Calculated properties

Nb, (110)-oriented film, about 12 Å thick / r2SCAN meta-GGA / D(E) averaged from about 0.2 eV below to about 0.2 eV above EF: 1.357 states/eV per atom
WMoAl10 (space group P312), Ga-on-Al substitution (site 2 of 5), 1 in 30 / DFT (PBEsol) / a: 4.880 angstrom / length of lattice vector c: 8.827 angstrom / ⟨d⟩ from the doped site to its 12 NNs: 2.789 angstrom / relative variation of the volume per atom: 0.041 %
SnGe4Se2Te3 (space group Cm), (010) surface, 4.1 Å film / DFT (PBEsol) / VBM depth below vacuum: 4.6 eV
SnGeSi4 (space group Imm2) / r2SCAN meta-GGA / mean atomic volume: 23 Å^3/atom
NbC (space group I4/mmm), B substituting for C, under +1.6% of biaxial strain in the (001) plane, 1 in 16 / BLYP / D(E) averaged from about 0.4 eV below to about 0.4 eV above EF: 0.395 states/eV per atom
HgSO4, Ga-on-Hg substitution in a sheet, 1 in 4 / DFT (PBE) / a: 5.273 angstrom / lattice parameter b: 6.400 angstrom / distance between the outermost atomic planes: 3.917 angstrom / ⟨d⟩ from the doped site to its 4 NNs: 1.869 angstrom / relative variation of the area per atom: 0.146 %
Cd2SeTe (100) surface (space group Pmn2_1), 4.4 Å film / PBEsol+D3(BJ) / electron affinity: 3.3 eV
SrCa2F6 (space group P-3m1) / DFT (PBEsol) / formation energy per atom: -3.9 eV per atom
BaHfO2S (space group P4mm), neutral Hf interstitial, 30-atom cell, from the pure elements / DFT (PBEsol) (remark: doubtful) / energy of formation: 2.7 eV
S (space group P3_121) / PBE+D4 / hole effective mass (harmonic mean over directions): 0.729 m_e
Pb2SSe (space group R-3m), neutral interstitial H atom, under +1.5% of biaxial strain in the (0001) plane ({111} on the underlying cubic axes), 28-atom cell, from the pure elements / r2SCAN meta-GGA (remark: doubtful: it includes the strain energy of another functional's geometry) / energy of formation: 1.0 eV
PdNiGe2 (space group Pmn2_1) / MACE-MPA-0 (machine-learned potential) / minimum optical phonon frequency ω_min at the Γ point (imaginary modes negative): 78.09 1/cm
SiSn (100) surface (space group Pmm2), 10.7 Å film, hydrogen-capped / HSE06 hybrid DFT / electron affinity: 3.4 eV
LiMnPO4 (100) surface (space group I-4), 12.1 Å film / DFT (PBEsol) / magnetic moment per atom: 0.7 μB/atom
rocksalt ScSe (001) surface, 8.1 Å film / DFT (PBEsol) / γ_surf: 0.5 J/m^2
CaCdF4 (11-20) surface (space group R-3m), 7.6 Å film / DFT (PBEsol) / avg. NN distance rNN: 2.260 angstrom / film thickness (nucleus to nucleus): 5.804 angstrom / shortest interatomic distance: 2.220 angstrom
TiVO4 (space group Pmn2_1) / r2SCAN meta-GGA / largest local magnetic moment (spin contribution): 0.756 μB
NaCl-type GdS (110) surface, 5.9 Å film / DFT (PBEsol) (remark: not the ground state) / magnetic moment per atom: 3.5 μB/atom
defect chalcopyrite CdGa2Te4 (space group I-4) / DFT (PBEsol) / a: 6.104 angstrom / length of lattice vector c: 11.79 angstrom [measured: a = 6.093, c = 11.81 Å (defect chalcopyrite, 298 K)]
Li4CaMgSi2 (space group R3m) / PET-OMat-S (machine-learned potential) / mean atomic volume: 19 Å^3/atom
Ga2AlSbAs2 (11-20) surface (space group P3m1), 4.1 Å film / DFT-LDA / electron affinity: 3.8 eV
hcp Ag (space group P63/mmc), (10-10) surface, 9.9 Å film / revPBE / E_vac − EF: 4.2 eV [measured: Ag (phase not stated): work function = 4.3 eV (in vacuum)]
ZrO2 (100) surface (space group Pca2_1), 7.9 Å film / HSE06@PBE (remark: doubtful: the cells may differ in a second way, such as a distortion that only some of them made, so their differences needn't come from the stated change) / calculated electronic band gap: 5.5 eV [measured: bulk ZrO2 (phase not stated): band gap = 5.8 eV (indirect)]
BiSbTe3 (space group R3m), 2D sheet, 1 layer / HSE06@PBE / calculated lowest direct bandgap: 1.417 eV